compound  functional  result
SrTiO3(100) [Pm-3m]/CdCN2(01-12) [R-3m]  r²SCAN+rVV10  work of separation W_sep 0.947 J/m^2; minimum distance across the interface d_min 2.22 angstrom; interface dipole Δ 0.766 eV
Ru on Ga2AsSb(110)  r²SCAN  interfacial energy γ 0.856 J/m^2